Formula; System; Method; Remark; Result
surface obtained by adding 4.0 O atoms per nm² to bare Ru(0001); recoil ejection of O from the surface, outward normal impulse on an outermost oxygen atom bound to the surface via 3 ruthenium neighbors, recoil energy 6.472 eV, one trajectory in a 0.76 nm² simulation cell at 0 K; r2SCAN molecular dynamics; -; "E⊥(O) at t = 6.33 fs 4.99 eV; E⊥(O) at t = 14.24 fs 2.54 eV; E⊥(O) at t = 25.95 fs 1.07 eV; E⊥(O) at t = 40.03 fs 0.55 eV; E⊥(O) at t = 64.03 fs 0.26 eV"
isolated slab with 6 metal-atom layers built from bulk ferroelectric Pca21 HfO2 in the (001) orientation; polar axis c, 1×2 cell, with 2 × (OH⁻ added on the positive face and H⁺ added on the negative face), doped with 1 N for O and 1 F for O per 52 Å² cell, dopants in the middle layers; one-shot HSE06 on r2SCAN+rVV10 orbitals and geometries; not checked against measurements; solution energy (taking up HF and NH3 and giving off H2O) 1.656 eV per N